First-principles data

InAlAsSb (space group R3m), P substituting for As, 1 in 7 | PBE+D3 | substitution energy 0.00 eV
trigonal In6PAs5 (space group #156), C substituting for As (site 2 of 5), on 1 of 20 sublattice sites | MACE-MPA-0 (machine-learned potential) | substitution energy 2.88 eV
rhombohedral NaBiTe2 (space group #166), Pb substituting for Bi, on 1 of 7 sublattice sites | PBE+D3(BJ) (remark: doubtful: it includes the strain energy of another functional's geometry) | substitution energy 0.39 eV
HfSiC2 (space group P3m1), Al substituting for Si (site 1 of 2), 1 in 18 | PET-OMat-S (machine-learned potential) | substitution energy 0.49 eV
B2 TaMo, Zr substituting for Ta, on 1 of 16 sublattice sites | PET-MAD-S 1.6 (machine-learned potential) | substitution energy 0.63 eV
trigonal NbWSSe3 (space group #156), Ta substituting for W, on 1 of 4 sublattice sites | PET-OMAD-S (machine-learned potential) (remark: doubtful: it includes the strain energy of another functional's geometry) | substitution energy -0.76 eV
orthorhombic ScTaO4 (space group #30), La substituting for Sc, on 1 of 4 sublattice sites | r2SCAN+D3(BJ)-ATM | substitution energy 0.85 eV
orthorhombic AgTlSe (space group #62), Cl substituting for Se, on 1 of 8 sublattice sites | DFT-LDA (remark: doubtful: it includes the strain energy of another functional's geometry) | substitution energy -0.39 eV